Simulation summary

At the DD-PBE0 level, BaNiO3 [P63mc] shows a calculated lowest direct bandgap of 2.959 eV.